DFT results

GaZnAu<sub>4</sub>Ce in P4<sub>2</sub>/mmc; r²SCAN; density of states within about 0.4 eV of the Fermi energy: 0.703 states/eV per atom; spin polarisation in the vicinity of the Fermi level: 48.24 %; largest local spin magnetic moment μ<sub>spin</sub>: 0.882 Bohr magnetons
Ni<sub>3</sub>Pd<sub>3</sub>Fe<sub>2</sub> in Pmmm; GGA-PBEsol; cell volume per atom: 12.4 Å3/atom
BaAgAlF6 in P312; HSEsol; calculated minimum direct band gap: 4.964 eV; median energy of optical transitions: 16.37 eV
PbCd2SeTe2 in P3m1, at 0.5 GPa; r²SCAN; cell volume per atom: 36.0 Å3/atom
NiW<sub>3</sub>Ti<sub>2</sub> in C2; GGA-PBEsol; cell volume per atom: 15.1 Å3/atom
CrCs<sub>2</sub>F<sub>5</sub> in P4/mmm, fixed Cs<sub>2</sub>MoF<sub>5</sub> cell; r²SCAN; largest local spin magnetic moment μ<sub>spin</sub>: 2.840 Bohr magnetons
C<sub>3</sub>H<sub>6</sub>N<sub>2</sub>S in P2<sub>1</sub>/c, under 1 GPa; r²SCAN+D3(BJ) (remark: doubtful: the cells may differ in a second way, such as a distortion that only some of them made, so their differences needn't come from the stated change); calculated energy gap: 3.81 eV
Ni<sub>6</sub>CoSb in P4/mmm; PET-OMat-S (machine-learned potential); C<sub>44</sub>: 87.09 GPa; polycrystalline Poisson's ratio ν (Hill average): 0.330; longitudinal wave speed c<sub>L</sub> in a polycrystal: 5.371 km/s; v<sub>t</sub> (polycrystal): 2.707 km/s; elastic Debye temperature θ<sub>D</sub>: 396.0 K